Computed values

compound	symmetry	functional	remark	excess enthalpy over a mechanical mixture of P42/mnm TiS2 and P42/mnm VS2 [meV per atom]
TiVS4	I41md	optB86b-vdW+SOC	doubtful: it includes the strain energy of another functional's geometry	15.66